DFT results

Within GGA-PBEsol, C substituting for O (2-fold site) in CuSiO3 (Pmma) (1 in 24) (remark: not the ground state; doubtful: it includes the strain energy of another functional's geometry) is found to have a substitution energy of 7.02 eV.
Within GGA-PBEsol, the point defect Ta_Y (15-fold site) in hexagonal Y2Co12P7 (P-6, No. 174) (1 of 4 replaced) is found to have a substitution energy of 1.79 eV.
Cu substituting for As (6-fold site) in As2Se3 (C2/m) (1 in 12) was studied in r²SCAN (remark: doubtful: it includes the strain energy of another functional's geometry), where its substitution energy equals 0.72 eV.
The point defect Co_Fe in tetragonal Fe2TlS2 (I4/mmm, No. 139) (1 of 10 replaced) was studied in HSE, where its substitution energy equals -0.57 eV.